First-principles data

(010)-oriented B₂Ba₂NiO₆ surface [C2/m], 7.9 Å thin film by PBEsol+DMFT => largest lasting magnetic moment of any d shell in the paramagnetic regime 1.887 μ_B, largest instantaneous d-shell magnetic moment 1.919 μ_B